Calculated properties

| crystal | space group | system | theory | remark | result | observed |
|---|---|---|---|---|---|---|
| aluminum- and silicon-doped Pca2_1 Hf0.5Zr0.5O2 with the two dopants on 12.5% and 6.25% of the cation sites respectively and 3.12% of the O sites vacant for charge compensation | - | stress-free, one quasi-random Hf13Zr13Al4Si2O62 cell | LDA | not checked against measurements; uncertain, as one strain is very soft | isotropic aggregate bulk modulus, (K_V + K_R)/2 198 GPa; Hill-averaged shear modulus 72 GPa | - |
| pristine RuAl (110) facet | - | surface Ru atom (bonded to 6 Al and 4 Ru, and to Ge and Cl of the adsorbate; 0.2 Å above the adsorbate-free surface's top heavy atom) beside reacted GeCl4 (split into ClGe (on Ru) and 3 × Cl (on Al and Ru)), coverage 1.00 per nm² | PBEsol ΔSCF on r²SCAN+rVV10 geometries | its lab check passed, but had no case like this; other products may be lower | ΔE_B(Ru 3d5/2) relative to the substrate line 0.29 eV | - |
| perovskite cell of 8 BaTiO3 units with 5 of its titanium atoms replaced by zirconium | - | one quasi-random cell, stress-free | HSE06 on r²SCAN+rVV10 geometries | not checked against measurements | energy with respect to 0.375 BaTiO3 + 0.625 BaZrO3 in their perovskite phases 26.0 meV per formula unit | - |
| gas-phase dissociative ionization e⁻ + Rh(PMe3) → Rh⁺ + PMe3 + 2 e⁻ | - | - | PBE0-D3(BJ)//ωB97X-D3(BJ) | not checked against measurements; an atom's spin-orbit lowering may be too small | 0 K thermochemical limit for the reaction 9.68 eV | - |
| B20 PtAl | - | - | r²SCAN+rVV10//rev-vdW-DF2 | - | E_form -1.09 eV/atom | formation enthalpy -47.95 kcal/mol, or -1.04 eV/atom (298 K) |
| CH2NH on the mixed aluminum/nickel-terminated NiAl (110) surface | - | - | RPBE//rev-vdW-DF2 | the same calculation in rev-vdW-DF2 missed its lab check | adsorption energy (negative values indicate binding) -0.37 eV; formation energy relative to CH4(g), NH3(g) and H2(g) 2.09 eV | - |
| monoclinic ZrO2 | P21/c | Li on Zr's site | HSE06 | - | shortest Li–O separation, defect charge +1 1.92 angstrom; distance of the Li atom from the lattice site, charge +1 0.79 angstrom; shortest Li–O separation, defect charge -1 1.95 angstrom; distance of the Li atom from the lattice site, charge -1 0.35 angstrom; shortest Li–O separation, defect charge -3 1.94 angstrom; distance of the Li atom from the lattice site, charge -3 0.24 angstrom | - |
| neutral Zn atom interacting with a neutral Pb atom in vacuum | - | lowest electronic state found, relative to the separate atoms | scalar-relativistic r²SCAN | not checked against measurements; lacks spin-orbit coupling, which matters here | E_int at R = 1.1 Å 131.1 eV; E_int at R = 1.2 Å 82.99 eV; E_int at R = 1.3 Å 52.92 eV; E_int at R = 1.4 Å 33.94 eV; E_int at R = 1.5 Å 21.78 eV; E_int at R = 1.6 Å 13.90 eV | - |
| YIr2Si2 | #139 | (111) top surface, current along [1-10], single crystal with fully diffuse surfaces | r²SCAN + a Boltzmann size-effect model | not checked against measurements; its bulk resistivity comes from a calculation that missed its lab check | electrical resistivity at T = 295 K for a square cross-section interconnect line with 5 nm width 68.7 micro-ohm cm; electrical resistivity at T = 295 K for a square cross-section interconnect line with 10 nm width 46.7 micro-ohm cm; electrical resistivity at T = 295 K for a square cross-section interconnect line with 20 nm width 35.4 micro-ohm cm | - |
| intact H2 molecule in the interstitial space of amorphous In–Ga–Zn oxide (In/Ga/Zn = 1/3/6) | - | mean over sites beside voids | HISS | a learned potential made the glass; not checked against measurements | minimum ΔE‡ for H2 → M–H + OH in one hop (charge state 0) 0.58 eV; minimum activation energy for a single H2 diffusion jump in the 0 charge state 0.99 eV | - |
| Ru(0001) slab with H adatoms in threefold fcc sites at full monolayer coverage | - | C atom (bonded to 3 H, and to 3 Ru of the surface) of intact adsorbed CH2, coverage 0.99 per nm² | PBEsol ΔSCF on r²SCAN+rVV10 geometries | a bond of the surface opens | C 1s core-level binding energy relative to E_F (calibrated against one experimental peak) 284.05 eV | - |
| Ta3N5 | Cmcm | B on N's site, on the 4c site with 4 Ta neighbours at a mean 2.14 Å | r²SCAN with HSE06 band edges | an unsure finite-size correction | (6+/5+) CTL above the VBM 1.23 eV; (6+/5+) CTL below the CBM 1.04 eV | - |
| amorphous indium gallium zinc oxide with an atomic ratio of In:Ga:Zn = 5:1:6 | - | O atom (bonded to 2 In and 2 Zn; 2.86 Å from the defect) at an O vacancy holding one H (charge -1; as H on metal; the missing O was bonded to 1 In, 1 Ga and 1 Zn; nearest metals In at 1.7 Å, In at 2.0 Å, In at 2.3 Å, Zn at 2.3 Å and Zn at 3.7 Å) | r²SCAN | not checked against measurements; a learned potential made the glass; the structure isn't a minimum in HSE06; metals trap two of the electrons, and in HSE06 such forms are almost never as stable as charge +1; without the cell's charged background, about 0.2 eV higher per unit of positive charge; with the core hole its sign may differ | initial-state O 1s core-level shift (CLS) from the mean O binding energy in the defect-free film -0.36 eV; defect-induced initial-state shift in the O 1s binding energy of the same atom 0.13 eV | - |
| α-quartz SiO2 | #154 | pair made of a N-for-O substitution and a Mg-for-Si substitution, charge +1, spin 1, about C1 symmetry | DD-PBE0 on HSE06 geometries | such values missed their lab check; not corrected for spin contamination | ZFS parameter D (spin-spin only) 43688 MHz; unsigned ZFS E value (electron spin dipolar term only) 369 MHz | - |
| the gas-phase dissociative ionization e⁻ + BF2Br → BF2 + Br⁺ + 2 e⁻ | - | - | r²SCAN-D4//ωB97X-D3(BJ) | not checked against measurements | 0 K thermochemical limit for the reaction 16.14 eV | - |
| O vacancy near the interface of amorphous Al2O3 on bixbyite In2O3(001) | - | 0.0 Å into the bixbyite In2O3 from interface 1, total charge +1, reaction: H in the O vacancy → the vacancy + H on a nearby anion | r²SCAN + harmonic transition-state theory | one path at one site in one model; only H's modes are counted; no tunnelling; not checked against measurements | hydrogen-to-deuterium isotope effect on the forward reaction rate at 125 °C 1.6; hydrogen-to-deuterium isotope effect on the forward reaction rate at 400 °C 1.5 | - |
| antipolar orthorhombic (Pbca) ZrO2 with Al on 6.25% of the cation sites and compensating vacancies on 1.56% of the O sites | - | clamped to the polar phase's (111) plane at +3% biaxial strain, in its own lowest orientation, one quasi-random Zr30Al2O63 cell | r²SCAN+rVV10 | - | V/N_cation 34.67 Å^3; average in-plane stress (positive = tensile, negative = compressive) 8.9 GPa | - |
| ScAl7N8 | #8 | Zr-for-Al substitution, an ordered alloy, on the 2a site with 4 N neighbours at a mean 1.91 Å | DD-RSH-CAM | this method missed its lab check on levels | free-to-bound emission linewidth at 300 K (hole capture in charge state 0) 0.63 eV | - |
| gas-phase dissociation RhCp(CO)(CNMe) → RhCp(CO) + CNMe | - | CNMe: methyl isocyanide | ωB97M-V//ωB97X-D3(BJ) | not checked against measurements; a ground state's spin is unsure | BDE(0 K) 2.20 eV | - |
| Si44O66 model of amorphous SiOₓ with x = 1.5 | - | reaction Si-Si + H2O → Si-OH + H-Si of one molecule with one Si-Si bond, at one 2.42 Å bond picked for a low transition state and for a low product, with the attacked Si bonded to 2 O and 2 Si, and the leaving Si to 2 O and 2 Si at angles of 102°, 111° and 117° to the bond | r²SCAN+rVV10 | not checked against measurements; the glass is a bond-switching model | insertion energy of the intact molecule from the gas phase to a site beside the bond in the empty glass -0.38 eV | - |
| NbN | #187 | interstitial Cu (Cu_i) diffusion | r²SCAN | - | Q_Bader(Cu), lowest-energy state -0.10 e; μ(Cu) in the lowest-energy state 0.0 μB; relaxation volume Ω_rel of the lowest-energy state 14.2 Å^3; shortest Cu-N distance in the lowest-energy state 1.86 angstrom; shortest Cu-Nb distance in the lowest-energy state 2.36 angstrom | - |
| Si(100)-(2×1), with one Cl on each dimer atom | - | etch step (*Ge)2(*GeCl)SiCl + Cl2(g) → (*Ge)2SiCl2 + *GeCl2 (Cl2 breaking the Si-Ge dimer bond; Ge in place of three of the site's Si neighbours), 1.18 nm² cell | r²SCAN+rVV10 | - | zero-point correction to the adsorption energy before reaction 0.01 eV; zero-point energy correction to the reaction energy, from separated reactants to product 0.04 eV | - |
| CF2/OH:4H-SiC(0001), with each top-layer Si bonded to a single OH | - | coverage 1.02 per nm², intact | rev-vdW-DF2//r²SCAN+rVV10 | not checked against measurements; an idealized termination; at best metastable, as a reacted form is lower in r2SCAN+rVV10 | E_ads (negative for stable adsorption) -0.29 eV | - |
| Ge | #227 | ordered alloy with Si substituting for 1 of 8 Ge atoms, neutral Ge7Si cell of symmetry P-43m, in shear on (111) along [11-2], other stresses relaxed | PBEsol | - | shear stress (true) at 21% applied shear strain 4.92 GPa; shear stress (true) at 24.5% applied shear strain 4.97 GPa; shear stress (true) at 28% applied shear strain 4.96 GPa; shear stress (true) at 31.5% applied shear strain 4.72 GPa | - |
| m-HfO2 | - | pair made of interstitial O and a W-for-Hf substitution, in its lowest form at each charge | r²SCAN | not checked against measurements | acceptor ionization energy (0/1-) 2.71 eV; pressure coefficient of ε(0/-1) − E_V 10 meV/GPa; shift per unit pressure of the (0/-1) trap depth measured from the conduction band edge, E_C − E_T -5 meV/GPa | - |
| a-InGaZnO4 at a low density of 5.24 g/cm³ | - | O atom (bonded to 2 In, 1 Ga and 1 Zn at 1.93 to 2.27 Å), defect-free, quenched sample 2 | r²SCAN with semicore states | such values missed their lab check; a learned potential made the glass | NQCC C_Q for ¹⁷O 2.71 MHz | - |
| gaseous Hf(OSiMe3)4 | - | - | PBE0-D3(BJ) | - | dipole moment 0.60 D; ε_HOMO -7.83 eV; calculated HOMO–LUMO gap 7.34 eV; E_ZPE 1207.6 kJ/mol; standard entropy S° at 298 K 977 J/(mol K); calculated harmonic wavenumber of the strongest IR absorption band 964 cm^-1 | - |
| the first transition state in the aqueous cleavage of the Si-O bond of Si(OH)3-OSi(OH)3 (a cluster model of SiO2) by H2PO4⁻ | - | 3 further explicit waters, etchant at 1 mol/L, associative path; at this point: Si-O forms | B3LYP-D4/C-PCM | - | interatomic distance r(Si-O) for the bond to the departing group 1.627 angstrom; abs(ν_imag) 146 cm^-1; d(Si–O) of the forming bond 2.210 angstrom; angle between the forming bond and the leaving-group bond 86 degrees | - |
| In2O3 in the amorphous phase | - | O atom (bonded to 3 In; 2.76 Å from the defect) at interstitial H (charge -1; as H on metal; nearest metals In at 1.9 Å, In at 2.0 Å, In at 2.9 Å, In at 3.1 Å and In at 3.1 Å) | r²SCAN | such values missed their lab check; a learned potential made the glass; usually not the lowest form at this charge | NQCC C_Q for ¹⁷O 5.23 MHz; asymmetry η_Q of the quadrupole coupling tensor 0.43 | - |
| clean InP(001)-2×4 with mixed dimers | - | reaction AsH3(g) → AsH2* + H* (dissociative adsorption; AsH2 goes to the In atom and H to the P atom) at the two atoms of one dimer (bare In and bare P), 2.77 nm² cell | transition-state theory on HSE06-D3(BJ)//r²SCAN+rVV10 | r2SCAN+rVV10 missed its lab check on barriers | log10 of the reaction rate per free site in s⁻¹ from the gas at 1 Torr and 400 °C 0.7; log10 of the reaction rate per free site in s⁻¹ from the gas at 1 Torr and 550 °C 1.2; log10 of the reaction rate per free site in s⁻¹ from the gas at 1 Torr and 700 °C 1.5; log10 of the rate constant in s⁻¹ from the adsorbed state at 400 °C 5.9; log10 of the rate constant in s⁻¹ from the adsorbed state at 550 °C 7.0; log10 of the rate constant in s⁻¹ from the adsorbed state at 700 °C 7.8 | - |
| BHCl2 on Mo(111) | - | - | RPBE//rev-vdW-DF2 | the same calculation in rev-vdW-DF2 missed its lab check | adsorption energy (negative values indicate binding) -1.64 eV; formation energy relative to HCl(g), BH3(g) and H2(g) -3.25 eV | - |
| BN | F-43m | H on N's site, charge -2, H relaxed off the site, like an interstitial beside a vacancy, no free-carrier scattering, 1e20 defects/cm³ | r²SCAN + T-matrix and Boltzmann transport | this method missed its lab check on dopants that give free carriers | mean phonon-defect scattering rate at 3 THz (mass perturbation only) 0.023 ns⁻¹; mean phonon-defect scattering rate at 4 THz (mass perturbation only) 0.071 ns⁻¹; mean phonon-defect scattering rate at 6 THz (mass perturbation only) 0.34 ns⁻¹; mean phonon-defect scattering rate at 8 THz (mass perturbation only) 1.0 ns⁻¹; mean phonon-defect scattering rate at 12 THz (mass perturbation only) 4.6 ns⁻¹; mean phonon-defect scattering rate at 16 THz (mass perturbation only) 16 ns⁻¹ | - |